Q: What does r2SCAN meta-GGA give for a Hf₃Au gate electrode on a-HfSiO₄ (remark: a learned potential made the glass; this method failed a lab check: effective work function on HfO₂)?
A: The effective work function is 3.98 eV.

Q: What does r2SCAN+rVV10 give for zinc-blende GeSi?
A: The magnetic moment is 0.00 μB per atom.

Q: What does r2SCAN+rVV10 give for the MnIr(112)/neodymium(III) sulfide (100) interface (remark: this method failed a lab check: work of separation)?
A: The work of separation is 1.93 J/m².

Task: estimate the r2SCAN+rVV10 result for the silver(100)/Bi₂OS₂(001) interface (remark: this method failed a lab check: work of separation).
Answer: work of separation 0.863 J/m²